Simulation summary

non-crystalline InGaZnO$_{4}$ formed by cooling at 270 kelvin per picosecond, O atom (bonded to 2 In and 1 Ga; 3.14 Å from the defect) at an O vacancy (charge +2; the missing O was bonded to 1 In, 1 Ga and 1 Zn; nearest metals Zn at 2.1 Å, In at 2.5 Å, Ga at 3.0 Å, Ga at 3.1 Å and Ga at 3.5 Å); r2SCAN (remark: such values missed their lab check; a learned potential made the glass); ¹⁷O quadrupolar coupling constant C_Q: 4.57 MHz; quadrupolar asymmetry parameter η$_{Q}$: 0.26